Calculated properties

Al₅GaP₆ (space group Cm), (100) plane strained biaxially by +3%, remaining dimensions unchanged
functional: PBE0@PBE
theoretical energy gap: 2.81 eV

PbCaRu2O6 (space group I-42m)
functional: SCAN
DOS within ~0.2 eV of E_F: 0.450 states/eV per atom
spin polarisation near the Fermi level: 7.28 %
maximum local spin moment: 0.215 μB